First-principles data

Task: estimate the HSE result for S on O's site next to Sn on Si's site in α-quartz SiO2 (space group P3221) (charge -1, spin 1/2, about C1 symmetry, nucleus: O with 1 Si at 1.58 Å and 1 Sn at 1.98 Å, 1.98 Å from the atom with the most spin).
Answer: PAW-sphere p spin population of the atom 0.025 electrons

Q: What does rev-vdW-DF2 give for P on W's site in free-standing monolayer 2H-WSe2 (remark: a lower bound, as the guest's own compounds aren't counted; not checked against measurements)?
A: The formation energy of the neutral defect under W-rich conditions, with P from black P is 4.03 eV and the formation energy of the neutral defect under Se-rich conditions, with P from black P is 2.55 eV.

Task: estimate the r²SCAN result for defect complex of Sn_Ga and H near the interface of amorphous HfO₂ on amorphous InGa₃Zn₂O₈ (a-InGa₃Zn₂O₈ side of interface 1, d = 1.2 Å) (remark: one site in one model; includes a wider rearrangement of the stack; not checked against measurements).
Answer: reaction energy of passivation with H₂ as the atomic reservoir, E_F at midgap of amorphous InGa₃Zn₂O₈ (negative if exothermic) -1.74 eV

Q: What does r²SCAN give for Zn2SnO4 (P4122) with Mo on 3.12% of the Zn sites (7.7×10²⁰ cm⁻³) (periodic array of neutral dopants, site beside 6 O, at the undoped r2SCAN lattice, no spin-orbit coupling) (remark: not checked against measurements)?
A: The calculated average energy above E_v of the dopant-induced gap band in the majority-spin channel is 1.74 eV, the calculated low-energy edge of the spin-majority impurity band (IB) in the forbidden gap, measured from the VB top is 1.55 eV, the calculated upper edge of the majority-spin impurity band in the gap, measured from the valence band maximum is 1.88 eV, the electron occupancy of the in-gap impurity band in the majority-spin channel is 100 %, the percentage molybdenum character of the dopant-induced in-gap band in the majority spin channel is 79 % and the total projected weight on Mo's neighbors of the in-gap impurity states in the majority spin channel is 13 %.